Calculated properties

[transition-state theory on r2SCAN+rVV10 (no better than guessing on published processes)] bare Mo(110) versus hydroxylated hexagonal La2O3(0001), with 10.0 OH per nm², initial uptake of MoF6 with no inhibitor, precursor partial pressure 10 Pa (remark: this method missed its lab check on sticking probabilities; first steps on ideal surfaces, not a film's selectivity; the slab has a lower form; this approach missed its lab check on selectivity; uptake on La2O3 may be too high; uptake on Mo(110) may be too high): log10(R_Mo(110)/R_La2O3) for uptake at 250 °C = 0.0, log10(R_Mo(110)/R_La2O3) for uptake at 400 °C = 0.0, log10(R_Mo(110)/R_La2O3) for uptake at 550 °C = 0.0